{"compound": "Ni3AuSn2", "space_group": "P3m1", "method": "HSE06", "remark": "doubtful: it includes the strain energy of another functional's geometry", "energy measured from that of the P6/mmm ordering with an unlike-pair fraction of 67% [meV per atom]": -26.59}